Computed values

Zn4Th (I4/mmm) by r²SCAN => r2SCAN resistivity of a square wire of width 8 nm at 300 K 35.4 μΩ·cm
Y2Sb2TeI (P4/nmm) by GGA-PBE => mass density 5.99 g/cm³, formation energy with respect to competing phases 93 meV per atom, cohesive energy of the solid 3.96 eV/atom, density of states at the Fermi level 0.20 per eV per atom
ZrNiLiN2 (P3m1) by r²SCAN => mass density 6.00 g/cm³, cohesive energy of the solid 5.21 eV/atom, density of states at the Fermi level 0.30 per eV per atom
NiMnAs2 (P-3m1) by r²SCAN => magnetic moment 0.00 μB per atom
LaPt3 (Pm-3m) by r²SCAN => mass density 16.07 g/cm³, formation energy with respect to competing phases 141 meV per atom, cohesive energy of the solid 6.13 eV/atom, density of states at the Fermi level 0.58 per eV per atom
Ba2BiVO6 (Cmc21) by r²SCAN => total (electronic + ionic) dielectric constant 12.5 [experiment: Ba2BiVO6 (monoclinic): static permittivity = 25 (ceramic, 298 K, approximate value)]
Be3LiB2 (P6/mmm) by GGA-PBE => enthalpy of formation 0.20 eV/atom
GaPdNi5Te2 (I4mm) by anisotropic Eliashberg theory in PBEsol => superconducting transition temperature from anisotropic Eliashberg theory 0.0 K